Computed values

* clean wurtzite ZnO(10-10), surface Zn atom (bonded to 3 O, and to Cl of the adsorbate; level with the adsorbate-free surface's top heavy atom) beside intact adsorbed MoO2Cl2, adsorbate coverage of 0.75 per nm²: r2SCAN ΔSCF on r2SCAN+rVV10 geometries (remark: its lab check passed, but had no case like this; partly dissociated, with a bond stretched by over 18%; its calibration, in a metal, may not carry over; at best metastable, as a reacted form is lower) Zn 2p3/2 BE (vs. E_vac of the adsorbate-free surface, one-point calibration to experiment) 1027.03 eV